First-principles data

Crystal, Space group, Case, experiment, Theory, Calculated band gap [eV]
A15 V3Ir, Pm-3n, +1.2% biaxial strain in the (111) plane, "unstrained V3Ir (A15, Pm-3n): band gap = 0 eV (a metal, no gap)", r²SCAN, 0.00